DFT results

At the LAK level, a sheet of Tl2O2ClBr (space group Pmm2) (1 layer) (remark: doubtful) shows an electron affinity of 6.27 eV. According to r2SCAN+SOC, the (11-20) CuGePSe surface (space group R3m) (9.6 Å slab) has an electron affinity of 4.81 eV. According to GGA-PBEsol, a (100) film of MgBaAsF (roughly 11 angstroms thick, using the ordered phase's crystallographic axes, outermost arsenic atoms replaced by phosphorus) has an electron affinity of 2.34 eV. At the r²SCAN level, the (11-20) Sr3SSe2 surface (space group P-3m1) (10.8 Å slab) shows an electron affinity of 1.97 eV. At the GGA-PBEsol level, the (010) Sn2Pb2SeTe3 surface (space group C2/m) (11.1 Å slab) shows an electron affinity of 4.19 eV. According to r²SCAN, a sheet of ReLi2Br6 (space group P-31m) (layer count 1) (remark: not the ground state) has an electron affinity of 4.96 eV. According to BEEF-vdW, the (110) Bi2GaIn surface (space group I-42d) (4.6 Å slab) has an electron affinity of 3.92 eV. According to rVV10, a sheet of HgNO3I (space group Pnma) (2L) has an electron affinity of 4.49 eV. At the GGA-PBEsol level, the (010) InSc2N3 surface (space group Pmmn) (4.5 Å slab) shows an electron affinity of 2.67 eV. At the HSEsol level, the (100) Ga5As2Sb3 surface (space group I-4m2) (4.2 Å slab) shows an electron affinity of 3.78 eV. According to BLYP+D3, the (010) CdK2SbH surface (space group P2_1/m) (4.8 Å slab) has an electron affinity of 0.58 eV. At the HISS level, a Co_Cr center in a sheet of CrPS3Te (1 of 6 replaced) shows an electron affinity of 4.54 eV. According to DFT-LDA, a sheet of Bi5SbSe3Te6 (space group Cm) (layer count 1) (remark: doubtful) has an electron affinity of 4.74 eV. According to MS-PBEl, the (11-20) HgLiCsF6 surface (space group P312) (10.9 Å slab) (remark: doubtful: the cells may differ in a second way, such as a distortion that only some of them made, so their differences needn't come from the stated change) has an electron affinity of 7.33 eV. According to HSE, the (110) surface of HoPO4 (space group I41/amd) (4.9 Å film) has an electron affinity of 2.65 eV. At the GGA-PBEsol level, the (100) surface of In4AlPSb4 (space group Imm2) (4.4 Å film) shows an electron affinity of 3.81 eV.